compound & space group & case & theory & remark & result \\
\hline
Mn$_2$Ni$_9$Zn & P4/mmm & - & r2SCAN + SOC & - & orbital contribution to the Mn magnetic moment with spins oriented along the c axis 0.013 Bohr magnetons; Mn orbital moment for magnetization along the a axis 0.013 Bohr magnetons \\
baddeleyite-type TaON & - & $\mathrm{C_{N}}$, growth conditions most conducive to defect formation & r2SCAN with HSE06 band edges & - & ΔE$_f$(q = +2) with the Fermi energy at the VBM -0.50 eV \\
ScAu$_4$Si$_2$ & Cmmm & - & DFT-r2SCAN & - & η of the EFG at Si 0.12 \\
Mn$_2$Fe$_4$Ga$_2$C & P4/mmm & - & DFT-r2SCAN & - & elastic anisotropy index Aᵁ 1.2 \\
Ba$_5$Nb$_2$O$_{10}$ & Cmc2$_1$ & n-type conduction & HSE06 + SOC & - & Seebeck coefficient α for a doping density of 1e+18/cm³ at 600 K -599 uV/K; Seebeck coefficient α for a doping density of 1e+19/cm³ at 600 K -402 uV/K; Seebeck coefficient α for a doping density of 1e+20/cm³ at 600 K -215 uV/K; Seebeck coefficient α for a doping density of 1e+21/cm³ at 600 K -73 uV/K \\
Be$_2$SnSiAs$_4$ & I-4 & $\mathrm{Eu_{Sn}}$ & DFT-HSE06 & - & (+1/0) charge transition level above the VBM 0.07 eV; (+1/0) charge transition level below the CBM 1.24 eV; (0/-1) charge transition level above the VBM 0.35 eV; (0/-1) charge transition level below the CBM 0.97 eV; (-1/-2) charge transition level above the VBM 0.92 eV; (-1/-2) charge transition level below the CBM 0.40 eV \\
Ba$_3$(VO)$_2$(PO$_4$)$_4$ & P-1 & $\mathrm{La_{Ba}}$, 2i site at (0.42, 0.79, 0.41), in equilibrium with the host's decomposition products & r2SCAN with HSE06 band edges & further charges may be stable & formation energy ΔE$_f$ with the Fermi level at the center of the bandgap 0.37 eV \\
MgCdTe2 & P-4m2 & - & r2SCAN+rVV10 and r2SCAN & - & m* (hole polaron) 0.85 m_e \\
Rb3Ag2CrF9 & P-3m1 & - & DFT-HSE06 & - & computed VBM–CBM gap 0.2 eV \\
Sc$_8$RhAu$_2$ & C2/m & Au-197 Moessbauer spectrometry & DFT-r2SCAN & - & QS(Au) -2.07 mm/s; EFG tensor eigenvalue V$_{zz}$ for Au -18.7 ×10²¹ V/m²; η of the EFG at Au 0.52 \\
LiPr$_2$(CN$_2$)$_2$F$_3$ & C2/c & $\mathrm{Vac_{Pr}}^{0}$, Pr-rich limit & DFT-r2SCAN & - & E$_f$ 12.1 eV \\
orthorhombic perovskite-type NaTaO$_3$(010)–Ti(0001) interface & - & - & r2SCAN+rVV10 & the interface didn't stay intact; this method failed its lab check & W$_{sep}$ 1.77 J/m²; interfacial work of adhesion (bounded above by 2γ of the metal) 1.77 J/m²; contact angle (CA) 103 deg \\